First-principles data

- open-framework Si (Si24) (Cmcm), electrons: r²SCAN + spin-orbit coupling (remark: The undoped crystal's own electrons and holes change the coefficient by 10 μV/K or more up to 10¹⁹ per cm³ at 900 K, and the second set's often at heavier doping and lower temperature too. Those values hang on the gap, and on giving electrons and holes the same relaxation time. r2SCAN usually makes a gap too narrow. HSE06 gives these bands a gap of 1.03 eV) thermoelectric power at 300 K and a carrier density of 1e+18 cm⁻³ -525 μV K⁻¹, thermoelectric power at 300 K and a carrier density of 1e+19 cm⁻³ -327 μV K⁻¹, thermoelectric power at 300 K and a carrier density of 1e+20 cm⁻³ -136 μV K⁻¹, thermoelectric power at 300 K and a carrier density of 1e+21 cm⁻³ -35 μV K⁻¹
- SrMgF4 (Cmc21): r²SCAN spontaneous polarization 13.8 μC/cm2, switching energy barrier ΔE (upper limit) 35.9 meV per atom, upper bound to the double-well depth of the polar distortion 35.9 meV per atom, upper bound on the theoretical polarization switching field 48.2 MV/cm, E_nonpolar − E_polar 35.9 meV per atom
- HfZr4C5 (I4/mmm): r²SCAN temperature coefficient of resistivity at 300 K 0.50 % per K, electrical resistivity at 77 K 1.0 uOhm cm, 8 nm wire resistivity at 300 K along the best of three axes 45 uOhm cm, current-weighted MFP at 300 K 20 nm, τ_Drude (300 K) 26 fs, Wiedemann–Franz electronic thermal conductivity at 300 K 39 W/m·K
- Zn3BeSe4 (I-42m): r²SCAN optical permittivity ε_opt 6.18, ionic contribution to the dielectric constant 2.89, refractive index n 2.49, linear birefringence 0.013, below-bandgap Fresnel reflectance 0.182, electronic polarizability volume 25.7 Å³ per formula unit
- CsPdCl3 (Ibam): r²SCAN and r²SCAN+rVV10 highest polar LO phonon frequency 349 cm⁻¹
- K6MnTe4 (P6_3mc), T/K = 300: r²SCAN+rVV10 median mean free path of heat carriers 21 nm, κ-weighted median phonon speed 1.4 km s⁻¹, median phonon lifetime (heat-carrying modes) 12 ps
- FeSi-type RhGe, electron carriers: r²SCAN + spin-orbit coupling (remark: The undoped crystal's own electrons and holes change the coefficient by 10 μV/K or more up to 10²¹ per cm³ at 300 K, up to 10²¹ at 600 K and up to 10²¹ at 900 K, and the second set's often at heavier doping and lower temperature too. Those values, of which some even have their sign reversed, hang on the overlap, and on giving electrons and holes the same relaxation time. HSE06 gives these bands no gap) thermoelectric power at 600 K and a carrier density of 1e+18 cm⁻³ 29 μV K⁻¹, thermoelectric power at 600 K and a carrier density of 1e+19 cm⁻³ 29 μV K⁻¹, thermoelectric power at 600 K and a carrier density of 1e+20 cm⁻³ 25 μV K⁻¹, thermoelectric power at 600 K and a carrier density of 1e+21 cm⁻³ -21 μV K⁻¹
- AgMg3(CO3)4 (C2), at 300 K: r²SCAN κ_lat (a axis) 3.9 W/m·K, κL,b 3.1 W/m·K, lattice part of the thermal conductivity along c 4.4 W/m·K